Simulation summary

N replacing O, plus added H, near the interface of an amorphous HfO<sub>2</sub> layer on amorphous In<sub>3</sub>GaZn<sub>2</sub>O<sub>8</sub> (d<sub>int</sub> = 0.5 Å (in a-In<sub>3</sub>GaZn<sub>2</sub>O<sub>8</sub>, from interface #1)) was studied in HISS (remark: one site in one model; includes a wider rearrangement of the stack; not checked against measurements), where its binding energy (positive if bound) relative to a free H atom (Fermi level at the CBM of amorphous In3GaZn2O8) equals 4.05 eV. Within HISS, an O vacancy with added H near the interface of amorphous Al<sub>2</sub>O<sub>3</sub> on β-Ga<sub>2</sub>O<sub>3</sub>(-201) (d<sub>int</sub> = 5.0 Å (in a-Al<sub>2</sub>O<sub>3</sub>, from interface #1)) (remark: one site in one model; not checked against measurements) is found to have a binding energy (positive if bound) relative to a free H atom (charge +1 before and after) of 3.86 eV and a binding energy (positive if bound) relative to a free H atom (Fermi level at the CBM of β-Ga2O3) of 3.33 eV. Within DFT (r2SCAN), N replacing O, plus added H, near the interface of an amorphous SiO<sub>2</sub> layer on amorphous InGaZnO<sub>4</sub> (d<sub>int</sub> = 3.0 Å (in a-InGaZnO<sub>4</sub>, from interface #1)) (remark: one site in one model; includes a wider rearrangement of the stack; an unsure charge correction; its depth differs with its charge; not checked against measurements) is found to have a binding energy (positive if bound) relative to a free H atom (charge +4 before and after) of 3.37 eV. V_O with added H near the a-HfO<sub>2</sub>/a-SiO<sub>2</sub> interface (d<sub>int</sub> = 2.7 Å (in a-HfO<sub>2</sub>, from interface #1)) was studied in DFT (r2SCAN) (remark: one site in one model; not checked against measurements), where its binding energy (positive if bound) relative to a free H atom (charge +1 before and after) equals 3.63 eV and its binding energy (positive if bound) relative to a free H atom (charge 0 before and after) equals 2.99 eV. an O vacancy with added H near the interface of SiO2 on the polar faces of 4H-SiC (2.6 Å into the amorphous SiO2 from interface 1, the Si face, (0001), of 4H-SiC against SiO2) was studied in hybrid DFT (HSE06) (remark: one site in one model; the carrier is trapped on other atoms nearby; the passivant doesn't stay bonded at the defect; not checked against measurements), where its binding energy (positive if bound) relative to a free H atom (charge +1 before and after) equals 3.51 eV. Within HISS, N replacing O, plus added H, near the interface of an amorphous Al<sub>2</sub>O<sub>3</sub> layer on amorphous InGaZnO<sub>4</sub> (d<sub>int</sub> = 2.7 Å (in a-InGaZnO<sub>4</sub>, from interface #2)) (remark: one site in one model; the defect moves or rebonds away from this site; an unsure charge correction; the passivant doesn't stay bonded at the defect; a nearby site is lower; a lower state of another sort isn't counted; includes a wider rearrangement of the stack; not checked against measurements) is found to have a binding energy (positive if bound) relative to a free H atom (charge +5 before and after) of 3.57 eV, a binding energy (positive if bound) relative to a free H atom (Fermi level at the VBM of amorphous InGaZnO4) of 5.55 eV and a binding energy (positive if bound) relative to a free H atom (Fermi level at mid-gap of amorphous InGaZnO4) of 3.63 eV. Within DFT (r2SCAN), an N vacancy with added H near the interface of Si3N4 on the polar faces of GaN (1.4 Å into the amorphous Si3N4 from interface 2, the N face, (000-1), of GaN against Si3N4) (remark: one site in one model; not checked against measurements) is found to have a binding energy (positive if bound) relative to a free H atom (charge 0 before and after) of 3.65 eV and a binding energy (positive if bound) relative to a free H atom (Fermi level at the CBM of GaN) of 2.92 eV.